Simulation summary

monoclinic AuSbSn₃ (001) surface (P2₁/c, No. 14), thickness t = 5.9 Å; HSE06 (remark: doubtful: it includes the strain energy of another functional's geometry); surface formation energy: 0.34 J/m^2
thortveitite-type In2Ge2O7 (C2/m), Re substituting for Ge, 1 in 8; r2SCAN (remark: doubtful: a label or description may not fit the structure that was computed); average nearest-neighbor distance at the 4-coordinate dopant site: 1.850 Å
trigonal Ga₃NPSb (112̄0) surface (P3m1, No. 156), thickness t = 7.5 Å; v2-sregTM; calculated energy gap: 0.55 eV
monoclinic Hf₃S₂TaTe₆ (P2/m, No. 10); r2SCAN+D3(BJ); formation energy per atom: -1.02 eV per atom
cubic magnesium oxide (Fm3̄m, No. 225), Hf replacing Mg (HfMg), 1 out of 27; PBEsol; ΔE_sub: 4.37 eV
Fe2GaAl (P4/mmm), neutral Al-on-Fe antisite, 32-atom cell; PBEsol; average nearest-neighbor outward relaxation at the defect site: 0.106 Å; largest displacement of a host atom: 0.115 Å
Rh₈Ti, (110) surface slab, ≈11-Å-thick layer, film plane {100} in the underlying cubic frame, outermost Rh exchanged for Pt; r2SCAN; work function φ: 5.24 eV
orthorhombic CoGe₂La (Cmcm, No. 63); r2SCAN+rVV10 (remark: doubtful: it includes the strain energy of another functional's geometry); formation energy per atom: -0.68 eV per atom
rhombohedral AlBaCuZn (R3m, No. 160), Si replacing Al (SiAl), 1 out of 8; r2SCAN; lattice parameter along the a axis: 4.335 Å; length of lattice vector c: 17.55 Å; average nearest-neighbor distance at the 6-coordinate dopant site: 2.525 Å; change in average atomic volume: -0.898 %
tetragonal CuIn₅S₄Se₄ (P4̄2m, No. 111), neutral Se vacancy (VSe), 28-atom host supercell, chemical potentials taken from the elemental phases; r2SCAN+D3(BJ)-ATM (remark: doubtful: it includes the strain energy of another functional's geometry); formation energy: 2.10 eV
Sc2PBi (R-3m), (11-20) surface, 9.5 Å film; PET-OMAD-S (machine-learned potential); surface formation energy: 1.24 J/m^2
tetragonal Ge₉Si₂Sn (P4̄m2, No. 115), Sb replacing Sn (SbSn), 1 out of 4; HSE06; calculated widest gap in the density of states around E_F: 0.678 eV; calculated occupied-unoccupied gap: 0.000 eV
orthorhombic La₂Pd₅Pt₇Sb₂ (Fmm2, No. 42); PET-MAD-S 1.6 (machine-learned potential); Voigt–Reuss–Hill shear modulus: 49.79 GPa; modulus of elasticity (Hill average): 134.1 GPa; maximum zone-centre phonon frequency ω_max of the modelled cell: 171.5 cm⁻¹; mixing energy relative to LaPd₆Sb and LaPt₆Sb in the P4/mmm structure: -13.47 meV/atom; Poisson's ratio (Voigt–Reuss–Hill average): 0.346; longitudinal sound velocity v_l (polycrystalline): 3.854 km s⁻¹
tetragonal CaRhSi (100) surface (P4/nmm, No. 129), thickness t = 8.2 Å; HISS (remark: doubtful: it includes the strain energy of another functional's geometry); surface formation energy: 1.22 J/m^2
trigonal Au₇In₆Sb₂ (P3̄m1, No. 164), neutral In vacancy (VIn) (site 3 of 3), 45-atom supercell; r2SCAN; average nearest-neighbor outward relaxation at the defect site: -0.102 Å; largest displacement of a host atom: 0.349 Å
L12 Fe₃Pt (Pm3̄m, No. 221), Si replacing Pt (SiPt), 1 out of 8; PBEsol (remark: doubtful); total spin magnetic moment of the cell: 61.2 Bohr magnetons